Simulation summary

compound	symmetry	method	remark	result	experimental value
Rb2LiSc3S6 (rubidium lithium scandium sulfide)	R-3m, no. 166	the RPA on formation and cohesion (on r2SCAN's orbitals)	-	ACFDT-RPA formation energy -1.99 eV/atom	-
RbLiS (rubidium lithium sulfide)	P4/nmm, no. 129	the RPA on formation and cohesion (on r2SCAN's orbitals)	-	ACFDT-RPA formation energy -1.43 eV/atom	-
NaCl-type LaSe	-	the RPA on formation and cohesion (on r2SCAN's orbitals)	-	ACFDT-RPA formation energy -2.11 eV/atom	formation enthalpy -405 kJ/mol (cubic, 298 K)
Sc2In intermetallic	P63/mmc, no. 194	the RPA on formation and cohesion (on r2SCAN's orbitals)	from fcc In	ACFDT-RPA formation energy -0.39 eV/atom	-
CaIrAl2 intermetallic	Cmcm, no. 63	the RPA on formation and cohesion (on r2SCAN's orbitals)	-	ACFDT-RPA formation energy -0.69 eV/atom; RPA atomization energy per atom 4.50 eV/atom	-
NASICON-type LiTi2(PO4)3	-	the RPA on formation and cohesion (on r2SCAN's orbitals)	from hcp Ti	ACFDT-RPA formation energy -2.69 eV/atom	-
Cu2ZnI4 (copper zinc iodide)	I-42m, no. 121	the RPA on formation and cohesion (on r2SCAN's orbitals)	-	ACFDT-RPA formation energy -0.51 eV/atom; RPA atomization energy per atom 2.27 eV/atom	-
ZrPS4Cl	P-1, no. 2	the RPA on formation and cohesion (on r2SCAN's orbitals)	from hcp Zr	ACFDT-RPA formation energy -1.01 eV/atom	-
Mg2SeBr2	R-3m	the RPA on formation and cohesion (on r2SCAN's orbitals)	-	ACFDT-RPA formation energy -1.68 eV/atom; RPA atomization energy per atom 3.17 eV/atom	-
Ca2MgS3 (calcium magnesium sulfide)	P-3m1, no. 164	the RPA on formation and cohesion (on r2SCAN's orbitals)	-	ACFDT-RPA formation energy -2.19 eV/atom; RPA atomization energy per atom 4.31 eV/atom	-
Sr2ScO3	Immm	the RPA on formation and cohesion (on r2SCAN's orbitals)	-	ACFDT-RPA formation energy -3.06 eV/atom; RPA atomization energy per atom 5.45 eV/atom	-
ScZrPt6 intermetallic	R-3m, no. 166	the RPA on formation and cohesion (on r2SCAN's orbitals)	from hcp Zr	ACFDT-RPA formation energy -1.12 eV/atom	-
MgB7 (magnesium boride)	Amm2, no. 38	the RPA on formation and cohesion (on r2SCAN's orbitals)	-	ACFDT-RPA formation energy -0.04 eV/atom; RPA atomization energy per atom 5.10 eV/atom	-
ClF5	Cmc21, no. 36	the RPA on formation and cohesion (on r2SCAN's orbitals)	-	ACFDT-RPA formation energy -0.39 eV/atom; RPA atomization energy per atom 1.19 eV/atom	-
ZnAl2O4 spinel	-	the RPA on formation and cohesion (on r2SCAN's orbitals)	-	ACFDT-RPA formation energy -3.00 eV/atom; RPA atomization energy per atom 5.49 eV/atom	formation enthalpy -2071 kJ/mol (298 K)
FePTe	P21/c, no. 14	the RPA on formation and cohesion (on r2SCAN's orbitals)	-	ACFDT-RPA formation energy -0.35 eV/atom; RPA atomization energy per atom 3.61 eV/atom	-